Computed values

ZrSnSe2S2 in C2, 1 + 1 superlattice; PBEsol (remark: doubtful); relative permittivity ε_r (electronic contribution, averaged over directions) 7.172; static refractive index n(0) averaged over directions 2.678
ordered Hf0.5Ti0.5Te2 in C2/m; HSE06+D3(BJ); calculated band-gap energy 0.00 eV